DFT results

Calculations on tetragonal ordered Cd0.8Mg0.2S (I-4m2, no. 119) with DFT-PBEsol yield a mean atomic volume of 24 Å^3/atom.